DFT results

Calculations on an As-for-Se substitution (As(Se)) in orthorhombic germanium selenide with HSE06 yield a d_min(As–Se), q = +1 of 2.49 Å and an off-centre displacement of the As atom at charge +1 of 0.64 Å.